DFT results

formula  space group  theory  volume [Å³/atom]
ordered In0.5Al0.5ScO3  R3, rhombohedral  DFT-PBEsol  11